{"compound": "CuSrSi2", "space_group": "Pnma", "method": "r2SCAN", "absorption of a small sphere in water (400 to 700 nm) [μm²/μm³]": 13, "absorption of a small sphere in water (700 to 1350 nm) [μm²/μm³]": 7.3}
{"compound": "Mo2AsP3", "space_group": "Cm", "method": "r2SCAN", "absorption of a small sphere in water (400 to 700 nm) [μm²/μm³]": 6.7, "absorption of a small sphere in water (700 to 1350 nm) [μm²/μm³]": 2.1}
{"compound": "MgRh2Zn2", "space_group": "P4/mbm", "method": "r2SCAN", "absorption of a small sphere in water (400 to 700 nm) [μm²/μm³]": 23, "absorption of a small sphere in water (700 to 1350 nm) [μm²/μm³]": 5.1}
{"compound": "PdFe4V", "space_group": "F-43m", "method": "r2SCAN", "absorption of a small sphere in water (400 to 700 nm) [μm²/μm³]": 13, "absorption of a small sphere in water (700 to 1350 nm) [μm²/μm³]": 3.8}
{"compound": "FeMnNbTi", "space_group": "F-43m", "method": "r2SCAN", "absorption of a small sphere in water (400 to 700 nm) [μm²/μm³]": 6.8, "absorption of a small sphere in water (700 to 1350 nm) [μm²/μm³]": 2.5}
{"compound": "BaAu6Ga", "space_group": "R-3m", "method": "r2SCAN", "absorption of a small sphere in water (400 to 700 nm) [μm²/μm³]": 21, "absorption of a small sphere in water (700 to 1350 nm) [μm²/μm³]": 5.0}
{"compound": "Sn2Ni2TiSc", "space_group": "R3m", "method": "r2SCAN", "absorption of a small sphere in water (400 to 700 nm) [μm²/μm³]": 11, "absorption of a small sphere in water (700 to 1350 nm) [μm²/μm³]": 2.3}
{"compound": "GaCu6Pd", "space_group": "P-6m2", "method": "r2SCAN", "absorption of a small sphere in water (400 to 700 nm) [μm²/μm³]": 19, "absorption of a small sphere in water (700 to 1350 nm) [μm²/μm³]": 3.4}
{"compound": "GaInNi2Co2Mn2", "space_group": "P-4m2", "method": "r2SCAN", "absorption of a small sphere in water (400 to 700 nm) [μm²/μm³]": 15, "absorption of a small sphere in water (700 to 1350 nm) [μm²/μm³]": 7.9}
{"compound": "InWHf2", "space_group": "P4/mmm", "method": "r2SCAN", "absorption of a small sphere in water (400 to 700 nm) [μm²/μm³]": 8.9, "absorption of a small sphere in water (700 to 1350 nm) [μm²/μm³]": 4.6}
{"compound": "PtAu2In4", "space_group": "P-1", "method": "r2SCAN", "absorption of a small sphere in water (400 to 700 nm) [μm²/μm³]": 15, "absorption of a small sphere in water (700 to 1350 nm) [μm²/μm³]": 3.6}
{"compound": "TiTa3C2As2", "space_group": "P3m1", "method": "r2SCAN", "absorption of a small sphere in water (400 to 700 nm) [μm²/μm³]": 13, "absorption of a small sphere in water (700 to 1350 nm) [μm²/μm³]": 4.5}